When interstitial C near the interface of nitrided SiO2 on 4H-SiC(11-20) (5.3 Å into the amorphous SiO2 from interface 2, bonded to 1 O + 1 Si at charge +2, bonded to 1 O + 2 Si at charge -1) is calculated with DFT (r2SCAN) (remark: one site in one model; shallow levels aren't counted; includes a wider rearrangement of the stack), the charge state stable throughout the bandgap of 4H-SiC is 0.00 e.